Task: estimate the r²SCAN+U result for Li4Cu3AcF12 (Im-3).
Answer: absorption of a small sphere in water (400 to 700 nm) 0.04 μm²/μm³ and absorption of a small sphere in water (700 to 1350 nm) 0.00 μm²/μm³

Task: estimate the r²SCAN result for Sc3SbPO (P21/m).
Answer: absorption of a small sphere in water (400 to 700 nm) 12 μm²/μm³ and absorption of a small sphere in water (700 to 1350 nm) 7.4 μm²/μm³